DFT results

Ga2MnWO8 (010) in #65 (thickness t = 10.0 Å) was studied in r²SCAN+rVV10 (remark: doubtful: it includes the strain energy of another functional's geometry), where its surface energy equals 0.59 J/m².

The Si_P defect (site 3 of 3) in Ga3Al2P5 in #5 (1-in-15 replacement) was studied in PET-MAD-S 1.6 (machine-learned potential), where its substitution energy equals 1.95 eV.

Within hybrid DFT (HSE06), the neutral H_i defect in Sr8AsP5 in #82 (periodic cell with 28 atoms) is found to have a density of states within about 0.4 eV of the Fermi level of 0.615 states/eV per atom.

Within LAK, Pb3S2Se (100) in #71 (thickness t = 4.2 Å) is found to have an electron affinity of 2.95 eV.

Within OFR2, the P_C defect (next to 6 Ta) in Zr2Ta2MoC5 in #8 (1-in-15 replacement) is found to have a density of states within about 0.4 eV of the Fermi level of 0.356 states/eV per atom.

Experiment gives undoped AlSb (F-43m) a band gap of 1.6 eV (300 K). Nb substituting for Al in AlSb in F-43m (1 in 16) was studied in hybrid DFT (HSE06), where its calculated widest gap near the Fermi level equals 1.531 eV, its calculated gap between filled and empty levels equals 1.531 eV, its net spin moment of the cell equals 2 μB and its largest spin moment on one atom equals 1.545 μB.

The Zn_Al defect in LaYGaAl in #216 (1-in-16 replacement) was studied in DFT (r2SCAN), where its substitution energy equals -0.02 eV.

Within MACE-MPA-0 (machine-learned potential), YVN2 in #194 is found to have a volume of 11.2 Å³ per atom.

Within DFT (LDA), InAu2Sb (11-20) in #187 (thickness t = 6.5 Å) (remark: doubtful) is found to have a density of states within about 0.2 eV of the Fermi level of 0.593 states/eV per atom.

Within hybrid DFT (HSE06), the neutral As_i defect in Al5As3Se3 in #6 (periodic cell with 33 atoms) is found to have a calculated gap between filled and empty levels of 0.769 eV, a net spin moment of the cell of 1 μB and a largest spin moment on one atom of 0.295 μB.

RuPt2CuAl2 in #115 was studied in DFT (r2SCAN), where its lattice constant a equals 4.070 Å and its lattice constant c equals 6.012 Å.

Sr2P (001) in #227 (thickness t = 12.5 Å) was studied in DFT (PBEsol), where its work function equals 2.71 eV.

Within hybrid DFT (HSE06), Ga2AlNP2 (100) in #119 (thickness t = 7.3 Å) is found to have an electron affinity of 4.11 eV.

The neutral V_Mg defect (next to 3 Rh) in Ba4Mg2RhCu in #187 (periodic cell with 32 atoms) was studied in DFT (r2SCAN), where its density of states within about 0.4 eV of the Fermi level equals 0.774 states/eV per atom.

Sn substituting for Cr in K2NaCrF6 in Fm-3m (1 in 4) was studied in BEEF-vdW, where its net spin moment of the cell equals 10 μB and its largest spin moment on one atom equals 2.801 μB.

Within DFT (PBEsol), the As_Se defect in Cs2CaSe2 in #15 (1-in-12 replacement) (remark: doubtful) is found to have a calculated widest gap near the Fermi level of 1.477 eV.

Y5InGa2 in #140 was studied in DFT (PBEsol) (remark: doubtful: it relaxed to a cell whose proportions differ from the given one's by over 8%), where its density of states within about 0.4 eV of the Fermi level equals 1.044 states/eV per atom.

Within PET-MAD-S 1.6 (machine-learned potential), a neutral Pd vacancy (8-fold site) in Sc5RhPd4 in P4/mmm (40-atom cell, from the pure elements) (remark: doubtful: a label or description may not fit the structure that was computed) is found to have a defect formation energy of 2.50 eV.

The neutral V_Sb defect in Sr3Ca2Sb3 in #193 (periodic cell with 32 atoms) was studied in hybrid DFT (HSE06), where its density of states within about 0.4 eV of the Fermi level equals 0.291 states/eV per atom.

Within SCAN+rVV10, TiTaAl (10-10) in #194 (thickness t = 11.8 Å) is found to have a work function of 4.00 eV.

Within DFT (r2SCAN), the neutral In_i defect in Ag6InAl in #148 (periodic cell with 32 atoms) is found to have a largest shift of a host atom of 1.892 Å.

Within DFT (LDA), the neutral Te_Ni defect (8-fold site) in VNi2Te3 in #11 (24-atom host supercell, chemical potentials taken from the elemental phases) (remark: doubtful: it includes the strain energy of another functional's geometry) is found to have a defect formation energy of 1.73 eV.

Within DFT (r2SCAN), double perovskite Sr2CoNbO6 in #225 is found to have a lattice constant a of 7.769 Å.

Within r²SCAN+rVV10, a 2D sheet of Hf2TiSe4Te2 in #8 (1-layer-thick film) is found to have a density of states within about 0.2 eV of the Fermi level of 0.216 states/eV per atom.